Computed values

* K4Ce3VO8 in R-3m: r2SCAN+U spin polarisation of current 100 %
* TlCoUS3 in Cmcm: r²SCAN spin polarisation of current 100 %